First-principles data

We ran HSE06 on r2SCAN geometries on a Ga atom (bonded to 4 O; 3.89 Å from the defect) at interstitial H (charge -1; as H on metal; nearest metals Ga at 1.5 Å, Ga at 2.6 Å, Ga at 2.6 Å, In at 2.9 Å and Zn at 3.2 Å) in amorphous multicomponent oxide with In, Ga and Zn cations in a mole ratio of 1:4:1 (remark: such values missed their lab check; a learned potential made the glass; usually not the lowest form at this charge; includes a lasting rearrangement of the glass) and found that its C_Q (e²qQ/h) of ⁷¹Ga is -16.3 MHz.
When the band of the Si-N stretch of NH2 bonded to Hf and Si (4 modes per cell) at the reacting site after the step N-HfCl3* + N2H4 → N-HfCl2(NHNH2)* + HCl (earlier: HfCl4 binds at N-H and loses Cl as HCl) on NH2/NH-terminated β-Si3N4(0001) (6.0 NH2 nm⁻², 6.0 NH nm⁻²) (1.5 nm² cell) is calculated with DFT-PBEsol (remark: not checked against measurements; the product may have lower forms), the IR band intensity per simulation cell (electric field along the surface normal) is 110 km/mol.
When one N2 molecule in non-crystalline Y2Si2O7 (at one cell's bottleneck, in a ring of 2 Y, 3 Si and 5 O atoms, centred 1.74 Å from the nearest atom of the undisturbed glass, closest contact N to O 2.35 Å, at the transition state) is calculated with r2SCAN+rVV10 (remark: a learned potential made the glass; bonds of the glass change; a lower path may be missing), the ω_harm of the guest (highest mode, fixed host) is 2410 cm-1, the 2nd highest harmonic vibrational wavenumber of the guest in the rigid glass is 360 cm-1, the 3rd largest harmonic wavenumber of the guest species with the host immobilized is 340 cm-1, the 4th highest harmonic frequency of the guest (host atoms fixed) is 270 cm-1 and the 5th highest harmonic frequency of the guest (host atoms fixed) is 170 cm-1.
When the band of the torsion of CH3 bonded to C (one mode per cell) at the reacting site after the step Ru(dmbd)(CO)3 → Ru(dmbd)(CO)2* + CO* (dmbd = 2,3-dimethylbutadiene) on bare Mo(110) surface (1.1 nm² cell) is calculated with DFT-PBEsol (remark: such values missed their lab check in r2SCAN+rVV10; the product may have lower forms), the harmonic frequency is 308 cm-1.
We ran rev-vdW-DF2 on the reaction CNH2* → NH2* + C* on Al/Cu-terminated η2-CuAl(001) (axes b < c < a) (remark: not checked against measurements) and found that its ΔE of reaction with adsorbates at infinite separation is -0.88 eV.
When gaseous Mg(OiPr)2 (name: diisopropoxomagnesium) is calculated with binary-encounter-Bethe (BEB) theory on G0W0 levels//ωB97X-D3(BJ) (remark: not checked against measurements), the Maxwellian-averaged ionization rate coefficient at an electron temperature of 2 eV is 5.7e-16 m³/s, the Maxwellian-averaged ionization rate coefficient at an electron temperature of 3 eV is 4.7e-15 m³/s, the Maxwellian-averaged ionization rate coefficient at an electron temperature of 5 eV is 3.1e-14 m³/s and the Maxwellian-averaged ionization rate coefficient at an electron temperature of 10 eV is 1.7e-13 m³/s.
We ran DFT-r2SCAN on an O atom (bonded to 2 Ga and 1 Zn; 2.85 Å from the defect) at interstitial H (charge -1; as a hydroxyl; nearest metals Ga at 2.5 Å, Zn at 2.5 Å, Zn at 2.5 Å, Ga at 3.0 Å and Ga at 3.0 Å) in a-GaZnO (Ga:Zn = 2:1) (remark: such values missed their lab check; a learned potential made the glass; metals trap two of the electrons; includes a lasting rearrangement of the glass) and found that its nuclear quadrupole coupling constant C_Q of ¹⁷O is 4.97 MHz and its asymmetry η_Q of the quadrupole coupling tensor is 0.61.
When interstitial O next to a vacancy of Ta in Ta2Si [I4/mcm] is calculated with DFT-r2SCAN, the relaxation volume in a 192-site supercell is -0.8 Å^3, the minimum interatomic distance between the defect atom and Ta is 2.04 angstrom, the distance from the O defect atom to the center of the vacant site is 1.55 angstrom and the QTAIM charge of the O defect atom is -1.26 e.
We ran one-shot HSE06 on r2SCAN+rVV10 orbitals and geometries on a slab model of the orthorhombic Pca21 ZrO2 (011) surface (free-standing, 8 cation layers) (polar axis c, with 3 H2O taken up on each face and 1 × (H⁺ taken off on the positive face and H⁺ added on the negative face) per 38 Å² cell) (remark: not checked against measurements; the bare film is only metastable; some molecules are loosely bound and turn easily; sensitive to the arrangement of H) and found that its IP − IP_bare (each from the bulk valence band edge and averaged over both faces) is 0.21 eV.
When an O atom (bonded to 1 Ga and 3 Zn; 3.51 Å from the defect) at interstitial H (charge +1; as a hydroxyl; nearest metals Ga at 2.4 Å, Zn at 2.4 Å, Zn at 2.5 Å, Zn at 2.9 Å and Zn at 3.0 Å) in a-GaZnO (Ga:Zn = 1:2) is calculated with HSE06 on r2SCAN geometries (remark: such values missed their lab check; a learned potential made the glass; includes a lasting rearrangement of the glass), the nuclear quadrupole coupling constant C_Q of ¹⁷O is 2.39 MHz.
When an O atom (neighbours In at 2.05 Å (which has 6 O), In at 2.07 Å (6 O), In at 2.29 Å (5 O), In at 2.50 Å (4 O); 3.19 Å from the defect) at an O vacancy holding one H (charge -1; as H on metal; the missing O was bonded to 2 In and 2 Zn; nearest metals In at 1.4 Å, In at 2.3 Å, Zn at 2.4 Å, Zn at 3.1 Å and Zn at 3.1 Å) in amorphous multicomponent oxide with In, Ga and Zn cations in a mole ratio of 2:1:3 is calculated with LAK ΔSCF on r2SCAN geometries (remark: not checked against measurements; a learned potential made the glass; it may ionize in a larger cell; metals trap two of the electrons, and in HSE06 such forms are almost never as stable as charge +1; without the cell's charged background, about 0.2 eV higher per unit of positive charge), the oxygen 1s core-level binding energy minus its mean value in the film without defects is -0.74 eV.
We ran LAK on r2SCAN geometries on a Zn atom (bonded to 5 O; to 4 O without the defect; 1.55 Å from the defect) at an O vacancy with one H 3.7 Å away (charge +1; as H on metal; the missing O was bonded to 3 In and 1 Zn; the metals nearest to the vacant site are Zn at 1.6 Å, In at 2.1 Å, In at 2.6 Å, Zn at 3.0 Å and In at 3.0 Å) in amorphous multicomponent oxide with In, Ga and Zn cations in a mole ratio of 5:1:3 (remark: such values missed their lab check; a learned potential made the glass; the sign means little, as η is near 1) and found that its ⁶⁷Zn quadrupole coupling constant (C_Q) is -7.0 MHz.
When one He atom in non-crystalline Sc2O3 (at one cell's lowest site, centred 2.48 Å from the nearest atom of the undisturbed glass, closest contact He to Sc 2.49 Å) is calculated with rev-vdW-DF2 on r2SCAN+rVV10 geometries (remark: not checked against measurements; a learned potential made the glass), the solution energy (relative to the free gas, negative if bound) is 0.28 eV.
When the etch step (*Ge)3Ge(OCH3) + H2O(g) → (*Ge)2Ge(OCH3)(OH) + *GeH (H2O breaking the Ge-Ge back bond) on Ge(111), with one H on each top Ge atom (1.25 nm² cell) is calculated with transition-state theory on rev-vdW-DF2//r2SCAN+rVV10 (remark: r2SCAN+rVV10 missed its lab check on barriers), the log10 reaction rate (s⁻¹ per free site, from gas, 1 Torr, 25 °C) is -25.5, the log10 reaction rate (s⁻¹ per free site, from gas, 1 Torr, 250 °C) is -13.5, the log10 reaction rate (s⁻¹ per free site, from gas, 1 Torr, 600 °C) is -7.0, the base-10 logarithm of the first-order rate constant in s⁻¹ for reaction of the adsorbed reactant at 25 °C is -21.0, the base-10 logarithm of the first-order rate constant in s⁻¹ for reaction of the adsorbed reactant at 250 °C is -7.2 and the base-10 logarithm of the first-order rate constant in s⁻¹ for reaction of the adsorbed reactant at 600 °C is 0.2.
When R3m InGaZnO4 with 25% of the Zn atoms replaced by Sb (3.1×10²¹ cm⁻³) (crystal with Ga and Zn in separate layers, periodic array of neutral dopants, at the undoped r2SCAN lattice, site symmetry 1, no spin-orbit coupling) is calculated with HSE06 on r2SCAN geometries (remark: not checked against measurements), the theoretical E_C − E_V of the undoped host is 2.996 eV.
When the reaction Sc(N(CH3)2)3* → Sc(CH3NCH2)(N(CH3)2)2* + H* on Al/Sc-terminated Al3Sc(111) precovered with 6.9 CH3 per nm² (2.03 nm² cell) is calculated with harmonic transition-state theory on RPBE//rev-vdW-DF2 (remark: may be too fast, as any rise to the separated fragments isn't counted; the reactant is unbound in this method, so this means little), the log10 of the forward rate constant in s⁻¹ at 200 °C is -2.1, the log10 of the forward rate constant in s⁻¹ at 300 °C is 0.5 and the log10 of the forward rate constant in s⁻¹ at 400 °C is 2.4.
We ran DFT-r2SCAN on Os diffusion via vacancies in dinickel silicide [Pnma] (on Ni's site, paired with a vacancy of Ni, axes b < a < c) and found that its Bader charge on Os in the most stable configuration is -1.02 e, its magnetic moment of the osmium atom in the minimum-energy configuration is 0 μ_B, its ΔV_rel (ground state) is 0.0 Å^3, its shortest Os-Si distance in the lowest-energy state is 2.42 angstrom and its shortest Os-Ni distance in the lowest-energy state is 2.57 angstrom.
We ran DFT-HSE06 on an As vacancy near the pseudomorphic Al0.25Ga0.75As/GaAs(001) interface (3.5 Å into the GaAs from interface 1, at a site bonded to 4 Ga) (remark: one site in one model; this method missed its lab check) and found that its A_iso(69Ga) of the atom with the highest spin population, q = +2 is 217.4 MHz.
We ran rev-vdW-DF2//r2SCAN+rVV10 on the ligand transfer Cl* + Si(CH3)3(NMe2) → NMe2* + SiCl(CH3)3, which hands NMe2 to a top Cu atom (originally bonded to 3 Cl) on (110) facet of CuCl (1.60 nm² cell) (remark: not checked against measurements; the whole slab distorted, so it may not be the real surface) and found that its ΔE_ads before reaction (negative if bound) is -0.78 eV, its energy of the adsorbed products relative to the separated reactants, before desorption is 0.24 eV and its overall reaction energy for the lowest-energy surface structure found, separated reactants to separated products is 0.09 eV.
When a C atom (in a molecule with no bond to the surface; bonded to O and Mo; one of 6 alike) of intact adsorbed Mo(CO)6 on a-HfO2 (6.7 OH/nm²) (coverage 0.84 per nm²) is calculated with HSE06 ΔSCF on r2SCAN+rVV10 geometries (remark: not checked against measurements; one small patch, and a learned potential made the glass; less sure, as electrons probably drifted into a level that the hole pulls down), the C 1s CLS relative to the C bonded to O and Mo in gas-phase molybdenum hexacarbonyl is -0.81 eV.
We ran PBEsol on rescaled r2SCAN geometries on a free-standing (110) slab, 0.64 nm thick, of Os-Al compound OsAl [Pm-3m] (3 atomic layers) (remark: not checked against measurements) and found that its energy per atom relative to the bulk crystal at 0 K is 0.710 eV per atom and its excess energy normalized by the nominal surface area at 0 K is 2.69 J/m2.
When the etch step (*O)SiF3 + HF(g) + MeOH(g) → *OH + CH3OH(g) + SiF4(g) (HF breaking the last Si-O back bond, with MeOH as the proton's relay; once the site has reacted with 1 HF) on α-quartz SiO2(0001) with a silanol number of 9.7 OH/nm² (all geminal) (1.44 nm² cell) is calculated with rev-vdW-DF2//r2SCAN+rVV10 (remark: not checked against measurements), the coadsorption energy E_coads of both reactant molecules (negative = bound) is -1.35 eV, the relative energy of the separated products (separated reactants = 0) is -0.33 eV, the reaction energy ΔE_r (free reactants to adsorbed products, desorption excluded) is -0.84 eV and the total desorption energy of the two gaseous products is 0.51 eV.
When the reaction N2H4* → 2 NH2* on Rh(111) precovered with 9.9 CO per nm² (1.01 nm² cell) is calculated with rev-vdW-DF2 (remark: this method missed its lab check on clean surfaces' barriers; any barrier to entering the layer is left out), the saddle-point energy with respect to the gaseous reactant is -0.77 eV.
We ran rev-vdW-DF2 on the band of the wag of GeH2 bonded to Ge (mixed with the rock of GeH2 bonded to Ge; the lower in wavenumber of 2 such; one mode per cell) at the reacting site after the step Ge2H6(g) → Ge2H5* + H* (at the two atoms of one dimer (bare Si and bare Ge)) on silicon (001) (clean, 2x1 reconstruction) (2.4 nm² cell) (remark: not checked against measurements; the product may have lower forms) and found that its IR band intensity per simulation cell (electric field along the surface normal) is 14 km/mol.
We ran DFT-r2SCAN on the 13 O atoms (those within 4 Å of the defect) at an O vacancy (charge 0; the missing O was bonded to 3 Ga; nearest metals Ga at 1.5 Å, Ga at 1.5 Å, Ga at 2.4 Å, Ga at 3.0 Å and Ga at 3.0 Å) in a-InGaO (In:Ga = 1:2) (remark: not checked against measurements; a learned potential made the glass) and found that its site-averaged initial-state O 1s CLBE shift relative to the same sites without the defect is 0.02 eV.
When SnCl4 + HBr → SnBrCl3 + HCl (gas-phase protonolysis) is calculated with ωB97X-D3(BJ), the reacting Sn-Cl bond length in reactant 1 is 2.28 angstrom, the MBO(Sn–Cl) for the reacting bond in the first reactant is 1.04, the Hirshfeld charge of Sn in the first reactant is 0.56 e, the r(H-Br) for the reacting bond of reactant 2 is 1.42 angstrom and the MBO of the reacting H–Br bond in reactant 2 is 0.99.
We ran PBEsol on r2SCAN+rVV10 geometries on an m-Hf0.5Zr0.5O2 (-111) slab in vacuum (P21/c, 6 cation layers) (Hf and Zr in alternate planes, with 2 H2O taken up on each face, doped with 2 N for O and 1 O vacancy per 44 Å² cell, dopants in the second cation layer at the face with the higher vacuum level before doping) (remark: the same calculation in r2SCAN+rVV10 missed its lab check) and found that its dopant segregation energy ΔE_seg from the middle of the film (negative when favoured) is -0.051 eV per N.
When a C atom (bonded to 3 H and Ga, and to Ta of the surface; one of 2 alike) of intact adsorbed GaMe3 on clean (100) facet of the cubic polymorph of TaN (distorted structure) (coverage 0.65 per nm²) is calculated with PBEsol ΔSCF on r2SCAN+rVV10 geometries (remark: not checked against measurements; the thin slab distorts; the surface is metastable, as it has a lower form; the slab is probably too thin, so it may be 0.4 eV off), the work-function-corrected C 1s BE shift (adsorbate-free surface Φ added) relative to C coordinated to 3 H and one Ga in trimethylgallium (TMG) vapor is -1.43 eV.
We ran LAK on r2SCAN geometries on an H atom (neighbours Zn at 1.68 Å (which has 3 O), Zn at 1.68 Å (3 O); nearest O at 2.83 and 2.91 Å) at an O vacancy holding one H (charge 0; as H on metal; the missing O was bonded to 4 Zn; nearest metals Zn at 2.0 Å, Zn at 2.0 Å, Zn at 2.1 Å, Zn at 2.3 Å and Zn at 3.5 Å) in amorphous Ga-Zn oxide (Ga:Zn = 1:5) (remark: a learned potential made the glass; it may ionize in a larger cell; this form is never the stable one in HSE06) and found that its integrated s spin density within the atom's PAW sphere is 0.017 electrons.
We ran harmonic transition-state theory on optB88-vdW//rev-vdW-DF2 on the reaction Ir(CH2CHCHCH2)(Cp)* + H* → Ir(CH2CHCHCH2)* + CpH* on Ir(100) (remark: the same calculation in rev-vdW-DF2 missed its lab check on barriers; the path may rise further; only an estimate, as no saddle converged) and found that its lg(k_f/s⁻¹) at 200 °C, site-normalised, unit coverages is 4.6, its lg(k_f/s⁻¹) at 300 °C, site-normalised, unit coverages is 5.9, its lg(k_f/s⁻¹) at 400 °C, site-normalised, unit coverages is 6.9 and its log10 of the reverse reaction rate per site in s⁻¹ at unit coverages and 300 °C is -23.8.
We ran ωB97M-V/SMD//B3LYP-D4 on the combined attack of H3PO4(aq) and H3O⁺(aq) that cleaves the Si–N bond in silicon nitride modeled as the cluster Si(NH2)(OH)2-NHSiH3 (3 further explicit waters, etchant at 1 mol/L, its parts already together, associative path) (remark: this method missed its lab check) and found that its ΔG_PC relative to isolated reactants (T = 25 °C) is -65.5 kJ/mol.
We ran optB86b-vdW on r2SCAN geometries on Os diffusion via vacancies in molybdenum monocarbide [P-6m2] (on Mo's site, paired with a vacancy of Mo) (remark: not checked against measurements) and found that its solute–vacancy binding energy (positive = attractive) is 0.29 eV.